First-principles data

Calculations on CuGaOS (space group No. 14) with r2SCAN yield an occupation n_2p per O atom of 4.9, an occupied O 2p band center relative to the valence band maximum of -5.53 eV, an occupation n_3p per S atom of 4.9 and an occupied S 3p band center relative to the valence band maximum of -4.37 eV.

With r2SCAN, we obtain for Al3Zn5 (space group No. 65) a Re(ε) at 633 nm of -19 and an optical dielectric constant (imaginary part, 633 nm) of 15.

With r2SCAN, we obtain for Mg5SrZn3 (space group No. 63) a ρλ along the worst axis of 25.1 ×10⁻¹⁶ Ω m².

Calculations on K2Mn3Te4 (space group No. 72) with r2SCAN+rVV10 shifted to the HSE06 gap yield a calculated absorption onset relative to the band gap of 0.14 eV, a direct absorption edge (α = 10 μm⁻¹) of 3.17 eV, an α_dir(589 nm) of 0.00 per μm and a maximum theoretical PV efficiency for a 0.5-micrometer-thick absorber (direct absorption only) of 7.6 %.

With r2SCAN shifted to the HSE06 gap, we obtain for CdK2O10Se2 (space group No. 2) a refractive index at 589 nm at 37° to the c axis of 1.61, a principal refractive index at 589 nm (58° from a) of 1.62 and a principal refractive index at 589 nm (36° from a) of 1.67.

With r2SCAN, we obtain for AuGdLa2O6 (space group No. 2) a separation of the two highest valence bands in the VBM spin channel of 0.17 eV.

With r2SCAN+rVV10, we obtain for As2La6S3Se (space group No. 12) a Re(ε) at 633 nm of 2.4 and an optical dielectric constant (imaginary part, 633 nm) of 1.5.

With r2SCAN, we obtain for LaMgPt4Al2 (space group R-3m) an ε2 at 0.5 eV excluding the intraband (Drude) term of 51, an ε2 at 0.75 eV excluding the intraband (Drude) term of 54, an ε2 at 1 eV excluding the intraband (Drude) term of 55, an ε2 at 1.25 eV excluding the intraband (Drude) term of 36, an ε2 at 1.5 eV excluding the intraband (Drude) term of 34 and an ε2 at 2 eV excluding the intraband (Drude) term of 20.

With r2SCAN, we obtain for Ba2Ag2Zn15 (space group R-3m) a ratio of absorption cross-section to particle volume for a small sphere suspended in water at wavelengths of 400 to 700 nm of 12 μm²/μm³ and a ratio of absorption cross-section to particle volume for a small sphere suspended in water at wavelengths of 700 to 1350 nm of 3.2 μm²/μm³.

With r2SCAN+rVV10, we obtain for nickel(II) telluride (space group No. 166) an elastic tensor component C11 of 93.5 GPa, an elastic tensor component C12 of 39.1 GPa, an elastic tensor component C13 of 27.1 GPa, an elastic tensor component C33 of 64.7 GPa, an elastic tensor component C44 of 16.9 GPa and an elastic tensor component C14 of -3.1 GPa.

Calculations on Rb3MgH5 (space group I4/mcm) with r2SCAN yield a hole effective mass in the ab plane of 1.5 m0 and an effective mass of holes in the c direction of 1.3 m0.

Calculations on InMgRhTi (space group No. 99) with r2SCAN yield a plasma frequency ωp of 2.13 eV, a √⟨v_F²⟩ of 3.58 ×10⁵ m/s, a bulk resistivity × electron mean free path of 43.4 ×10⁻¹⁶ Ω m², a plasma frequency along the direction where it is lowest of 2.02 eV, a largest principal plasma frequency of 2.34 eV and a ρ × λ (best axis) of 39.1 ×10⁻¹⁶ Ω m².

With r2SCAN shifted to the HSE06 gap, we obtain for AlHO3Sr2 (space group No. 107) a direct absorption edge (α = 1 μm⁻¹) of 5.94 eV, a calculated absorption onset relative to the band gap of 0.70 eV, a direct absorption edge (α = 10 μm⁻¹) of 6.28 eV, an α_dir(589 nm) of 0.00 per μm and a maximum theoretical PV efficiency for a 0.5-micrometer-thick absorber (direct absorption only) of 0.0 %.

Calculations on GdO2STb (space group No. 156) with r2SCAN yield a hole effective mass in the ab plane of 0.88 m0 and an effective mass of holes in the c direction of 4.8 m0.

Calculations on S4SiSn2 (space group No. 11) with r2SCAN+rVV10 yield an EFG tensor eigenvalue Vzz for Si of -0.66 ×10²¹ V/m² and a ηQ(Si) of 0.47.

With r2SCAN, we obtain for Ba8N7Ni6 (space group No. 15) a ΔEf of -0.59 eV per atom.